Computed values

* Ga₄CuY₅(101) surface (P4/mmm, #123), film thickness 3.4 Å: HISS vacuum work function 3.48 eV
* GaAuTi₄C₂(11-20) surface (P-6m2, #187), film thickness 7.6 Å: vdW-DF2 vacuum work function 3.94 eV
* Rh2ZnIn5 (P42/m), (001) surface, 10.7 Å film: r2SCAN+rVV10 vacuum work function 4.42 eV
* Fe₂LaSi(11-20) surface (R3m, #160), film thickness 5.9 Å: HSE06 (remark: doubtful) vacuum work function 3.66 eV
* TaIr5 (Cmmm), (100) surface, 7.7 Å film: r2SCAN vacuum work function 5.12 eV
* RuTaSi(010) surface (Pnma, #62), film thickness 5.8 Å: r2SCAN vacuum work function 4.68 eV
* In₃Pt₂Y₂(110) surface (C2/m, #12), film thickness 11.9 Å: HISS+SOC vacuum work function 3.49 eV
* GaMg₂(10-10) surface (P-62m, #189), film thickness 6.7 Å: HSE06 vacuum work function 3.96 eV
* BiZrSc(001) surface (P4/nmm, #129), film thickness 7.9 Å: SCAN+rVV10 vacuum work function 2.98 eV
* NbTa₂CN₂(11-20) surface (P3m1, #156), film thickness 5.9 Å: r2SCAN+SOC vacuum work function 4.38 eV
* Ru₃MnV₂(110) surface (P4/mmm, #123), film thickness 8.5 Å: PBEsol (remark: not the ground state) vacuum work function 4.87 eV
* Al₅Se₈(001) surface (F-43m, #216), film thickness 5.2 Å: LDA vacuum work function 5.72 eV